First-principles data

GaSc3 [Pm-3m, No. 221] by DFT (PBEsol) → mean atomic volume 20.2 A^3/atom
Mo6Ta2Ti [P-31m, No. 162] by LAK → mean atomic volume 16.9 A^3/atom